Q: What does r2SCAN+rVV10 give for the reaction Hf(MeCp)2Me(OMe) → Hf(MeCp)2(OMe)* + Me* (Hf(MeCp)2Me(OMe) = methoxo(methyl)bis(methylcyclopentadienyl)hafnium) at a full inhibitor layer of acetic acid (bound by AcOH → C2H3O2* + ½ H2; 6.7 per nm²), less one molecule per cell, on clean (111) facet of Cu (surface cell area 1.48 nm²) (remark: an unconfirmed saddle; the inhibitors move aside, over an unknown barrier)?
A: The reacting Hf-C distance at the transition state is 3.58 Å and the reacting C-Cu distance at the transition state is 2.14 Å.